Task: estimate the harmonic transition-state theory on rev-vdW-DF2 result for the reaction AlH(CH3)2Cl* + Rh(CO)2* → Al(CH3)2Cl* + RhH(CO)2* on the Al/Rh-terminated RhAl(110) surface (remark: this method missed its lab check on barriers; the saddle has no imaginary mode on a rigid slab; the barrier may be far too high, as the path may not begin at the reactant's lowest pose).
Answer: log10 of the reverse rate coefficient in s⁻¹ per surface site at 300 °C, for unit coverages of the reacting species 8.0

Q: What does GGA-PBEsol give for a zinc-on-boron substitution in c-boron nitride (charge -1)?
A: The interatomic separation r(Zn-N) for the 4 N atoms closest to Zn is 1.81 Å and the force constant k of the Zn–N stretch (4 nearest N atoms) is 19.0 eV/Å².

Task: estimate the r²SCAN result for (111) cleavage through a layer of substitutional Sn on Au sites in gold (#225) (3.39 Sn per nm² or 1 per 4 primitive cells of the plane, neutral cell, cut between atomic planes 2.38 Å apart).
Answer: unrelaxed separation energy at an opening displacement of 0.25 Å 0.139 J/m², unrelaxed separation energy at an opening displacement of 0.45 Å 0.327 J/m², unrelaxed separation energy at an opening displacement of 0.65 Å 0.516 J/m², unrelaxed separation energy at an opening displacement of 0.9 Å 0.723 J/m², unrelaxed separation energy at an opening displacement of 1.4 Å 1.024 J/m² and unrelaxed separation energy at an opening displacement of 2.2 Å 1.267 J/m²

Task: estimate the r2SCAN+rVV10 result for the reaction Si-C + HF → Si-F + H-C of one molecule with one Si-C bond in hydrogenated amorphous SiC with 42 atomic percent hydrogen (simulated as Si40C44H60) (at one 1.92 Å bond picked as typical, with the attacked Si bonded to 4 C, and the leaving C to 2 H and 2 Si at angles of 103°, 109° and 120° to the bond, before the molecule comes) (remark: the glass is a bond-switching model).
Answer: Bader atomic charge Q of the attacked silicon centre 2.67 e and q_Bader(leaving C) -1.38 e

Task: estimate the LAK on r2SCAN geometries result for an O atom (bonded to 2 Ga and 1 Zn; 3.03 Å from the defect) at an O vacancy (charge 0; the missing O was bonded to 1 Ga and 2 Zn; nearest metals Zn at 1.6 Å, Ga at 1.7 Å, Zn at 1.8 Å, Zn at 2.7 Å and Zn at 3.3 Å) in InGaZnO4 (amorphous) (remark: such values missed their lab check; a learned potential made the glass).
Answer: C_Q(¹⁷O) 4.46 MHz

Q: What does rev-vdW-DF2 give for the decomposition of adsorbed Mo(NH)(PF3)2 to adsorbed Mo(PF3)2 and NH over the Mo/N-terminated (001) surface of β-Mo2N (remark: this method missed its lab check)?
A: The Ea from the adsorbed reactant is 0.51 eV.

Q: What does RPBE give for the Ru adatom on Al/Ru-terminated Os2Al3-type Ru2Al3(112) (ideal cut, lowest-energy termination) (remark: the same calculation in r2SCAN missed its lab check on pure metals' adatoms; uses lower magnetic states in which it wasn't relaxed; this ideal face wouldn't be stable in equilibrium)?
A: The energy barrier to migration parallel to [-110] is 1.23 eV and the Arrhenius activation energy for diffusion (formation + migration) in direction [-110], stoichiometric material at 300 °C is 2.19 eV.

Task: estimate the r2SCAN+rVV10 result for one Kr atom in amorphous phase of HfO2 (at one cell's bottleneck, in a ring of 6 Hf and 6 O atoms, centred 0.78 Å from the nearest atom of the undisturbed glass, closest contact Kr to O 2.44 Å, at the transition state) (remark: a learned potential made the glass; bonds of the glass change; a lower path may be missing).
Answer: highest harmonic vibrational wavenumber of the guest in the rigid glass 290 cm⁻¹ and rigid-host harmonic frequency ω of guest mode 2 (in descending order of frequency) 130 cm⁻¹

Q: What does r²SCAN give for a free-standing (10-10) slab, 0.7 nm thick, of ruthenium metal (#194) (6 atomic layers, both faces Ru-terminated and cut 0.78 Å above the next layer, with 8.7 F atoms/nm² adsorbed in an ordered layer on the top face, 300 K, current along [0001]) (remark: not checked against measurements; magnetic here, unlike the bulk, perhaps spuriously; functionals differ widely on its moments)?
A: The ballistic conductance per unit width at E − EF = -0.2 eV is 8.94 G₀/nm, the ballistic conductance per unit width at E − EF = -0.1 eV is 8.38 G₀/nm, the ballistic conductance per unit width at E − EF = +0.1 eV is 7.64 G₀/nm and the ballistic conductance per unit width at E − EF = +0.2 eV is 7.13 G₀/nm.

Q: What does rev-vdW-DF2//r2SCAN+rVV10 give for a full inhibitor layer of diethyl sulfide (bound by Et2S → C2H5S* + C2H5*) on clean Mo(110) (1.54 nm² cell, 2.6 molecules per nm²) (remark: r2SCAN+rVV10 missed its lab check on layers' densities and losses)?
A: The reaction energy per molecule, averaged over the layer is -3.16 eV and the reaction energy of putting back the most weakly held molecule is -2.90 eV.

Task: estimate the r2SCAN+rVV10 result for the band of the bend of H bonded to two Ge (mixed with the bend of GeH bonded to two Ge; the lower in wavenumber of 2 such; one mode per cell) at the reacting site after the step H* + H* → H2(g) (with both atoms from the first of two neighbouring top atoms that aren't dimerised (GeH-H and GeH-H); each site atom also has an outer H) on hydrogen-terminated Ge(001) 2×1 surface (2.6 nm² cell) (remark: not checked against measurements; this method's intensities are noisy on Si and Ge, and weak ones by twofold or more; the product may have lower forms).
Answer: surface-normal component of the infrared intensity per cell 0.1 km/mol

Task: estimate the LAK ΔSCF on r2SCAN geometries result for a Zn atom (neighbours O at 1.89, 1.93, 2.05 and 2.19 Å; nearest metal In at 3.12 Å; 2.07 Å from the defect) at an O vacancy (charge +2; the missing O was bonded to 2 In, 1 Ga and 1 Zn; nearest metals Zn at 2.1 Å, In at 2.4 Å, Ga at 2.5 Å, In at 2.7 Å and Zn at 3.3 Å) in amorphous indium gallium zinc oxide with an atomic ratio of In:Ga:Zn = 3:1:1 (remark: not checked against measurements; a learned potential made the glass; includes a lasting rearrangement of the glass; without the cell's charged background, about 0.2 eV higher per unit of positive charge).
Answer: Zn 2p core-level shift (CLS) from the mean Zn binding energy in the pristine film 0.44 eV

Q: What does HSE give for a pair made of interstitial hydrogen and interstitial hydrogen in w-aluminium nitride (charge -1, spin 1/2, about C3v symmetry, nucleus: Al with 4 N at 1.88 to 1.89 Å, 3.83 Å from the atom with the most spin, mean of 3 alike) (remark: this charge is never the stable one; the isotropic part lacks core polarization)?
A: The ²⁷Al isotropic hyperfine coupling constant is 2.78 MHz and the ²⁷Al anisotropic hyperfine constant b (A∥ = a + 2b) is 0.54 MHz.

Q: What does ωB97M-V/C-PCM//B3LYP-D4 give for the aqueous cleavage of the Zn-O bond of Zn(OH)(H2O)2-OSn(OH)3 (a cluster model of an oxide of In, Ga, Zn or Sn, such as IGZO or ITO) by acid hydrolysis with H3O⁺ (3 further explicit waters, etchant at 1 mol/L, hydrolysis) (remark: this method missed its lab check; a structure keeps a stray imaginary mode; the metal has fewer neighbors than in many solids, so may react far more easily than its film; the metal may hold too few waters; ωB97M-V's barriers on metals are below measured ones; forms with a further bridge, which can be much lower, were left out)?
A: The ΔG‡ at 25 °C (maximum rise in G from the reactants or any prior minimum) is 42.2 kJ/mol and the log10 of the reaction rate per bond in 1/s from the Eyring equation at 25 °C with 1 M etchant is 5.4.

Task: estimate the r²SCAN result for a pair made of a lithium-on-gallium substitution and an oxygen vacancy in β-gallia (#12) (in its lowest form at each charge) (remark: the supercell may bias an open shell's anisotropy; not checked against measurements).
Answer: lowest principal value of the elastic dipole tensor for q = +2, EF = E_VBM (positive = expansive) -0.7 eV, intermediate principal component of the defect elastic dipole in charge state +2, Fermi energy at the valence-band maximum, positive for a defect that expands the host 6.0 eV and highest principal component of the elastic dipole tensor, P_max (charge state +2, Fermi level at the valence band maximum, positive for expansion of the host) 8.4 eV

Task: estimate the r2SCAN+rVV10 result for bromine atom bound to the bare iridium(111) surface (coverage 0.98 per nm²).
Answer: q_ads (Bader, net) -0.21 e, adsorption-induced work function change -0.33 eV and adsorbate magnetic moment, Hirshfeld spin analysis, magnitude 0.00 μB

Q: What does scalar-relativistic r2SCAN give for an isolated neutral Ni–Se atom pair (lowest electronic state found, the interaction energy over the bare nuclei's repulsion) (remark: not checked against measurements)?
A: The screening function at an interatomic distance of 0.6 Å is 0.0366, the screening function at an interatomic distance of 0.7 Å is 0.0246, the screening function at an interatomic distance of 0.8 Å is 0.0166, the screening function at an interatomic distance of 0.9 Å is 0.0108, the screening function at an interatomic distance of 1 Å is 0.00706 and the screening function at an interatomic distance of 1.1 Å is 0.00465.

Q: What does transition-state theory on rev-vdW-DF2//r2SCAN+rVV10 give for the reaction [CH3O3S]* + HfCl4 → Cl* + [CH3O3S]HfCl3 at a full inhibitor layer of methanesulfonic acid (bound by MeSO3H + OH* → CH3SO3* + H2O; 3.4 per nm²), less one molecule per cell, on amorphous SiO2 with 4.1 OH/nm² (1.45 nm² cell, gas at 10 Pa) (remark: not checked against measurements; an unconfirmed saddle; one patch of a glass that a learned potential made; the separated products may be too high; the slab has a lower form; with estimated vibrations)?
A: The log10 of the site-normalised net rate (s⁻¹) at 150 °C, parallel reactions not considered is -3.1, the log10 of the site-normalised net rate (s⁻¹) at 250 °C, parallel reactions not considered is -2.8 and the log10 of the site-normalised net rate (s⁻¹) at 350 °C, parallel reactions not considered is -2.5.

Q: What does detailed balance with unit sticking on RPBE//rev-vdW-DF2 give for Al(C2H5)2(CH3O) on Al-terminated Al3Ta(110) (remark: the same calculation in rev-vdW-DF2 missed its lab check on binding energies; some starts fell apart, so it may be short-lived)?
A: The log10 of the thermal desorption rate constant k_des in s⁻¹ at 200 °C is 10.8, the log10 of the thermal desorption rate constant k_des in s⁻¹ at 300 °C is 12.2 and the log10 of the thermal desorption rate constant k_des in s⁻¹ at 400 °C is 13.2.

Task: estimate the r²SCAN result for interstitial Al in a-SiOₓ with stoichiometry parameter x = 1.75 (mean over cells' lowest sites) (remark: not checked against measurements; the glass is a bond-switching model).
Answer: charge-state transition level (3+/+) referenced to the VBM 0.19 eV and charge-state transition level (+/0) referenced to the VBM 2.89 eV

Q: What does DD-PBE0 on HSE06 geometries give for interstitial tungsten in 4H-carborundum (#186) (4H polytype, charge +1, spin 1/2, about C3v symmetry, nucleus: Si with 4 C at 1.83 to 1.88 Å, 3.99 Å from the atom with the most spin, mean of 3 alike)?
A: The integrated spin magnetization in the atom's Voronoi volume is 0.007 electrons.

Q: What does r²SCAN give for N at the coincidence interface of Cu(111) with N-terminated WC-type TaN(0001) (one solute atom per 0.66 nm², matched at 4:3 surface cells, rotated by 30°, TaN strained by -0.6% and -0.6%) (remark: not checked against measurements; an idealized interface, with no sites tried inside the TaN)?
A: The segregation energy at the most stable site, relative to an interstitial site in bulk Cu (negative = favorable segregation) is -0.06 eV.

Q: What does RPBE give for Au_5 cluster on the clean Ta-terminated θ-TaN(0001) surface (unreacted with the surface) (remark: the same calculation in r2SCAN+rVV10 missed its lab check)?
A: The energy of the heaped or upright form less the flat-lying form is 0.78 eV.

Task: estimate the GGA-PBEsol result for polar orthorhombic (Pca21) ZrO2 with Ca on 3.12% of the cation sites and compensating vacancies on 1.56% of the O sites ((001) film at -2% biaxial strain, one quasi-random Zr31CaO63 cell, uniform polarization reversal with the polar and spacer layers swapping roles) (remark: not checked against measurements).
Answer: switching barrier Eb 44.0 meV per formula unit, energy of the switched state relative to the initial state, with the dopant sites unchanged 23.7 meV per formula unit and Ps = ΔP/2 along the c axis 55.4 μC/cm²